Computed values

An O atom (bonded to 1 Ga and 2 Zn; 1.80 Å from the defect) at interstitial H (charge +1; as a hydroxyl; nearest metals Ga at 2.5 Å, Zn at 2.6 Å, Zn at 2.7 Å, In at 2.7 Å and Zn at 3.1 Å) in glassy InGaZnO4 was studied in DFT-r2SCAN (remark: not checked against measurements; a learned potential made the glass; without the cell's charged background, about 0.2 eV higher per unit of positive charge; with the core hole its sign may differ), where its O 1s binding energy shift without final-state effects, relative to the O average in the defect-free film equals -0.19 eV and its initial-state O 1s core-level shift (CLS) from the same atom's binding energy in the pristine structure equals 0.35 eV.